Simulation summary

A (010) film of La2OS2 (film thickness ~8 Å, plane indexed on the ordered lattice) was studied in DFT-HSE06, where its E_vac − E_CBM equals 2.33 eV.
Within PBEsol+D3(BJ), zinc diphosphide(100) surface (space group Pna2_1) (t_film = 13.8 Å) is found to have an E_vac − E_CBM of 3.67 eV.
Within r2SCAN+D3(BJ)-ATM, Zn2In2O5(11-20) surface (space group R3m) (t_film = 6.9 Å) is found to have an E_vac − E_CBM of 4.57 eV.
SrGaAlSe4(100) surface (space group P4/nbm) (t_film = 11.5 Å) was studied in DFT-r2SCAN, where its E_vac − E_CBM equals 3.74 eV.
FrICl2(11-20) surface (space group R-3m) (t_film = 9.5 Å) was studied in DFT-r2SCAN, where its E_vac − E_CBM equals 3.61 eV.
Within DFT-r2SCAN, a (010) film of CdGeN2 (about 14 Å thick (on the ordered crystal's own axes), with Mg for the outermost Cd) is found to have an E_vac − E_CBM of 4.23 eV.
RbO4Br(100) surface (space group Pnma) (t_film = 4.7 Å) was studied in DFT-PBEsol, where its E_vac − E_CBM equals 3.72 eV.
Within WC, KTlSe3(110) surface (space group Cmc2_1) (t_film = 12.0 Å) is found to have an E_vac − E_CBM of 3.73 eV.
Pb4CdS3Se2(11-20) surface (space group R3m) (t_film = 4.2 Å) was studied in DFT (LDA), where its E_vac − E_CBM equals 3.54 eV.
Within DFT-r2SCAN, the (001) surface of CdAs2 (space group P21/c) (8.2 Å film) (remark: doubtful: the cells may differ in a second way, such as a distortion that only some of them made, so their differences needn't come from the stated change) is found to have an E_vac − E_CBM of 3.99 eV.
Within DFT-r2SCAN, magnesium cyanamide(10-10) surface (space group R-3m) (t_film = 5.6 Å) (remark: doubtful: the cells may differ in a second way, such as a distortion that only some of them made, so their differences needn't come from the stated change) is found to have an E_vac − E_CBM of 3.72 eV.
orthorhombic cesium permanganate(001) surface (t_film = 11.9 Å) was studied in DFT-HSE06, where its E_vac − E_CBM equals 4.66 eV.
A sheet of Ge4SSe3 (space group Cmc21) (2 layers) was studied in HLE16 (remark: doubtful), where its E_vac − E_CBM equals 4.30 eV.
Within DFT-PBEsol, BaAg2SiS2Te2(100) surface (space group C2) (t_film = 10.7 Å) is found to have an E_vac − E_CBM of 3.80 eV.
Measurements on BaO (Fm-3m) find an electron affinity of 0.6 eV (approximate, oxide cathode, photoemission and absorption thresholds). NiAs-type barium oxide(11-20) surface (t_film = 15.0 Å) was studied in HSEsol, where its E_vac − E_CBM equals 0.63 eV.
Within DFT-HSE06, SrIrZnSn(11-20) surface (space group R3m) (t_film = 8.8 Å) (remark: doubtful) is found to have an E_vac − E_CBM of 3.66 eV.
Within DFT-r2SCAN, Fr2MoOCl5(100) surface (space group I4mm) (t_film = 14.5 Å) is found to have an E_vac − E_CBM of 4.48 eV.
Within PBEsol+D3, anti-K2NiF4-type K4OBr2(100) surface (t_film = 7.7 Å) is found to have an E_vac − E_CBM of 1.20 eV.
A sheet of In8TeS2Se5 was studied in DFT-r2SCAN (remark: doubtful), where its E_vac − E_CBM equals 4.19 eV.
Within DFT-HSE06, the (100) surface of Li5CuO4 (space group P-1) (6.6 Å film) is found to have an E_vac − E_CBM of 2.37 eV.
Within DFT-r2SCAN, the (11-20) surface of ilmenite-type ZnSnO3 (space group R-3) (10.6 Å film) (remark: doubtful: the cell isn't fully relaxed) is found to have an E_vac − E_CBM of 5.33 eV.
Experiment gives PbS (Fm-3m) an electron affinity of 4.6 eV (300 K). Within DFT-r2SCAN, lead sulfide(010) surface (space group P2_1/m) (t_film = 8.0 Å) is found to have an E_vac − E_CBM of 3.60 eV.
BaScAuTe3(110) surface (space group Cmcm) (t_film = 8.3 Å) was studied in DFT-PBEsol, where its E_vac − E_CBM equals 3.44 eV.
The (100) surface of Cd2OSe (space group Pnma) (15.0 Å film) was studied in HSE03, where its E_vac − E_CBM equals 4.56 eV.